| crystal | case | functional | remark | luminescence band width at 0 K for capture of a hole by the defect with charge 0 [eV] |
|---|---|---|---|---|
| baddeleyite-type hafnium oxide | Vac$_{O}$-Sn$_{Hf}$ pair, O site, CN = 3 (Hf), d$_{avg}$ = 2.08 Å, M = 1 μB (q = +1), 0 μB (q = 0) | r²SCAN | one charge is never the lowest (negative U); the host also self-traps holes; such values missed their lab check | 0.47 |